Calculated properties

the reaction MoO2I2(g) + Si2H6(g) → Mo(s) + 2 SiO(g) + 3 H2(g) + 2 I(g) by ωB97M(2) with measured sublimation enthalpies (remark: the same calculation in ωB97M-V missed its lab check) -> Δ$_r$H(298 K) 4.49 eV